Computed values

| Formula | Symmetry | Case | Method | Remark | Result |
|---|---|---|---|---|---|
| cobalt monosilicide | P2₁3, No. 198 | H atoms randomly occupying interstitial sites, 6.2 defects per 100 lattice sites | DFT (PBEsol) | - | volumetric mass density 6.75 g cm⁻³; relative volume difference from the pristine crystal with the same number of sites (uncertain by 0.5 percentage points or more) 1.6 % |
| Gd,Ce-codoped t-Hf₀.₅Zr₀.₅O₂ (P42/nmc) with 6.25% Gd and 3.12% Ce on the cation sublattice and 1.56% of O sites vacant for charge compensation | - | fully relaxed Zr₁₅Hf₁₄Gd₂CeO₆₃ supercell, one special quasi-random structure | r2SCAN+rVV10 | - | crystallographic density 8.181 g cm⁻³; effective phonon frequency of the polar modes 206 1/cm |
| wurtzite-type ZnO | - | (0001)-oriented film, -2% biaxial strain | r2SCAN+rVV10 | - | crystallographic density 5.889 g cm⁻³; effective frequency of polar phonons polarized perpendicular to c 414 1/cm; c-axis effective polar phonon wavenumber 414 1/cm |
| Mg/Ti co-substituted wurtzite GaN with cation-site fractions of 16.7% Mg and 16.7% Ti | - | fully relaxed Ga₃₂Mg₈Ti₈N₄₈ supercell, one special quasi-random structure | r2SCAN+rVV10 | - | crystallographic density 5.153 g cm⁻³; effective frequency of polar phonons polarized perpendicular to c 544 1/cm; c-axis effective polar phonon wavenumber 502 1/cm |
| monoclinic (P21/c) HfO2 with Sr on 6.25% of the cation sites and compensating vacancies on 3.12% of the O sites | - | clamped to the polar phase's (111) plane at +2% biaxial strain, in its own lowest orientation, one quasi-random Hf30Sr2O62 cell | r2SCAN+rVV10 | - | crystallographic density 9.981 g cm⁻³; effective phonon frequency of the polar modes 321 1/cm |
| P21/c-phase Hf₀.₅Zr₀.₅O₂ with 6.25% of cation sites La, 3.12% of cation sites Ge and 1.56% of O sites vacant to compensate charge | - | fully relaxed Zr₁₅Hf₁₄La₂GeO₆₃ supercell, one special quasi-random structure | r2SCAN+rVV10 | - | crystallographic density 7.703 g cm⁻³; effective phonon frequency of the polar modes 328 1/cm |
| solid CCl3F3Si (SMILES FC(F)(F)[Si](Cl)(Cl)Cl) | - | molecular crystal, space group C2/m, 2 formula units per primitive cell | rev-vdW-DF2 | - | dens. 2.017 g cm⁻³; cell edge length parallel to the unique axis 9.252 Å; wavenumber of the softest optical mode at Γ 22 1/cm |
| solid Ga2(tBu)4(C2H6NO)2 (C2H6NO has SMILES CN(C)[O-]) | - | P1̄ phase, molecular solid, 2 formula units in each primitive cell | rev-vdW-DF2 | - | dens. 1.327 g cm⁻³ |
| Al | Fm-3m | randomly placed interstitial N atoms, 2.9 per 100 lattice sites | DFT (PBEsol) | - | volumetric mass density 2.76 g cm⁻³; relative volume difference from the pristine crystal with the same number of sites (uncertain by 0.5 percentage points or more) 1.7 % |
| wurtzite GaN with B on 8.33% of the cation sites | - | (0001) film at 0% biaxial strain, one quasi-random Ga44B4N48 cell | r2SCAN+rVV10 | - | crystallographic density 6.077 g cm⁻³; effective frequency of polar phonons polarized perpendicular to c 570 1/cm; c-axis effective polar phonon wavenumber 538 1/cm |
| dizirconium silicide | I4/mcm, No. 140 | randomly distributed Si vacancies, 6.2 defects per 100 lattice sites, i.e. 19% of the Si sublattice | DFT (PBEsol) | - | volumetric mass density 6.13 g cm⁻³; relative volume difference from the pristine crystal with the same number of sites (uncertain by 0.5 percentage points or more) -1.8 % |
| nickel disilicide | Fm3̄m, No. 225 | O atoms randomly occupying interstitial sites, 12.1 defects per 100 lattice sites | DFT (PBEsol) | many defects may have changed form on relaxing; not fully relaxed | volumetric mass density 4.63 g cm⁻³; relative volume difference from the pristine crystal with the same number of sites (uncertain by 0.5 percentage points or more) 10.4 % |
| Ce-substituted Pca2₁ ZrO₂, 6.25% of cation sites | - | (001) epitaxial film, -1% biaxial strain, alloy modeled by one Zr₃₀Ce₂O₆₄ SQS | r2SCAN+rVV10 | - | crystallographic density 6.182 g cm⁻³; effective phonon frequency of the polar modes 306 1/cm |
| barium-doped tetragonal Hf₀.₅Zr₀.₅O₂ (space group P42/nmc) with Ba on 3.12% of its cation sites and compensating vacancies on 1.56% of its O sites | - | epitaxially strained to the (001) plane of the polar phase at 0% biaxial strain, in its own lowest-energy orientation, single Zr₁₆Hf₁₅BaO₆₃ SQS | r2SCAN+rVV10 | the tetragonal cell is distorted, and is tetragonal only on average | crystallographic density 8.052 g cm⁻³; effective phonon frequency of the polar modes 240 1/cm |
| Mg/Mo co-substituted ZrO₂ (monoclinic, P21/c) with cation fractions of 3.12% and 3.12%, respectively | - | fully relaxed Zr₃₀MgMoO₆₄ supercell, one special quasi-random structure | r2SCAN+rVV10 | - | crystallographic density 5.784 g cm⁻³; effective phonon frequency of the polar modes 344 1/cm |
| polar orthorhombic HfO₂ (space group 29) with cation-site Gd at 6.25% and compensating O vacancies on 1.56% of the O sublattice | - | (111) epitaxial film, -1% biaxial strain, alloy modeled by one Hf₃₀Gd₂O₆₃ SQS | r2SCAN+rVV10 | - | crystallographic density 10.434 g cm⁻³; effective phonon frequency of the polar modes 311 1/cm |
| ZrO₂:Dy (6.25 cat%) in the monoclinic P21/c phase with compensating V_O on 1.56% of sites | - | fully relaxed Zr₃₀Dy₂O₆₃ supercell, one special quasi-random structure | r2SCAN+rVV10 | - | crystallographic density 5.941 g cm⁻³; effective phonon frequency of the polar modes 345 1/cm |
| silicon-doped Hf₀.₅Zr₀.₅O₂, monoclinic P21/c polymorph, 6.25% cation-site doping | - | epitaxially strained to the (111) plane of the polar phase at -1% biaxial strain, in its own lowest-energy orientation, single Hf₁₅Zr₁₅Si₂O₆₄ SQS | r2SCAN+rVV10 | the monoclinic phase is strongly distorted | crystallographic density 7.677 g cm⁻³; effective phonon frequency of the polar modes 298 1/cm |
| polar orthorhombic (Pca21) Hf₀.₅Zr₀.₅O₂ with Ba on 6.25% of the cation sites and Ta on 12.5% of the cation sites | - | fully relaxed Hf₁₃Zr₁₃Ta₄Ba₂O₆₄ supercell, one special quasi-random structure | r2SCAN+rVV10 | - | crystallographic density 8.403 g cm⁻³; effective phonon frequency of the polar modes 289 1/cm |
| solid Rh(C6H4F3)(PMe3)(C2H4) (C6H4F3 has SMILES FC(F)(F)[c-]1cccc1) | - | molecular crystal, space group Pbca, 8 formula units per primitive cell | rev-vdW-DF2 | - | dens. 1.779 g cm⁻³; lattice constant along the shortest cell axis 10.594 Å; middle lattice constant 14.259 Å; lattice constant along the longest cell axis 16.814 Å |
| tetragonal P42/nmc ZrO₂ with Ge substituting 6.25% of the cations | - | epitaxially strained to the (001) plane of the polar phase at +3% biaxial strain, in its own lowest-energy orientation, single Zr₃₀Ge₂O₆₄ SQS | r2SCAN+rVV10 | the tetragonal cell is distorted, and is tetragonal only on average | crystallographic density 5.708 g cm⁻³; effective phonon frequency of the polar modes 346 1/cm |
| polar orthorhombic ZrO₂ (space group 29) with cation-site Ba at 3.12% and compensating O vacancies on 1.56% of the O sublattice | - | (111) epitaxial film, +3% biaxial strain, alloy modeled by one Zr₃₁BaO₆₃ SQS | r2SCAN+rVV10 | - | crystallographic density 5.830 g cm⁻³; effective phonon frequency of the polar modes 262 1/cm |
| tetragonal (P42/nmc) HfO₂ co-doped with 6.25 at.% La and 6.25 at.% Nb (cation basis) | - | epitaxially strained to the (001) plane of the polar phase at -2% biaxial strain, in its own lowest-energy orientation, single Hf₂₈La₂Nb₂O₆₄ SQS | r2SCAN+rVV10 | the tetragonal cell is distorted, and is tetragonal only on average | crystallographic density 9.985 g cm⁻³; effective phonon frequency of the polar modes 241 1/cm |
| polar orthorhombic (Pca21) Hf₀.₅Zr₀.₅O₂ with Y on 6.25% of the cation sites and Ta on 6.25% of the cation sites | - | (001) epitaxial film, 0% biaxial strain, alloy modeled by one Hf₁₄Zr₁₄Y₂Ta₂O₆₄ SQS | r2SCAN+rVV10 | - | crystallographic density 8.231 g cm⁻³; effective phonon frequency of the polar modes 304 1/cm |
| tetragonal (P42/nmc) HfO2 with Gd on 6.25% of the cation sites, Si on 3.12% of the cation sites and compensating vacancies on 1.56% of the O sites | - | stress-free, one quasi-random Hf29Gd2SiO63 cell | r2SCAN+rVV10 | the tetragonal cell is distorted, and is tetragonal only on average; the atoms moved further after the cell was relaxed, which leaves some stress | crystallographic density 10.217 g cm⁻³ |
| monoclinic ZrO₂ (space group P21/c) in which aluminum substitutes for 6.25% of the cations, filling one by one consecutive cation layers normal to b of the polar phase, and 1.56% of the oxygen sites are left empty to compensate | - | σ = 0, Zr₃₀Al₂O₆₃ supercell | r2SCAN+rVV10 | - | crystallographic density 5.655 g cm⁻³; effective phonon frequency of the polar modes 343 1/cm |
| tetragonal P42/nmc HfO₂ with Sn substituting 12.5% of the cations | - | fully relaxed Hf₂₈Sn₄O₆₄ supercell, one special quasi-random structure | r2SCAN+rVV10 | the tetragonal cell is distorted, and is tetragonal only on average | crystallographic density 10.077 g cm⁻³; effective phonon frequency of the polar modes 204 1/cm |
| iridium | Fm3̄m, No. 225 | phosphorus atoms randomly occupying iridium lattice sites, 5.8 defects per 100 lattice sites | DFT (PBEsol) | - | volumetric mass density 21.5 g cm⁻³; relative volume difference from the pristine crystal with the same number of sites (uncertain by 0.5 percentage points or more) 0.1 % |
| solid Ti(C5Me5)(C3H3N2)3 (C3H3N2 has SMILES c1cn[n-]c1) | - | C2/c phase, molecular solid, 4 formula units in each primitive cell | rev-vdW-DF2 | - | dens. 1.382 g cm⁻³; cell edge length parallel to the unique axis 13.142 Å |
| polar orthorhombic (Pca21) ZrO2 with La on 6.25% of the cation sites and Nb on 6.25% of the cation sites | - | (001) film at -2% biaxial strain, one quasi-random Zr28La2Nb2O64 cell | r2SCAN+rVV10 | - | crystallographic density 6.239 g cm⁻³; effective phonon frequency of the polar modes 302 1/cm |
| amorphous-phase Ta₄N | - | ISPIN = 1 | RPBE on rescaled r2SCAN cells | not checked against measurements; a learned potential made the glass | mass-to-volume ratio 15.05 g cm⁻³ |
| polar orthorhombic (Pca21) ZrO2 with K on 6.25% of the cation sites and compensating vacancies on 4.69% of the O sites | - | stress-free, one quasi-random Zr30K2O61 cell | r2SCAN+rVV10 | a more distorted form of the stress-free polar phase is lower | crystallographic density 5.736 g cm⁻³; effective phonon frequency of the polar modes 300 1/cm |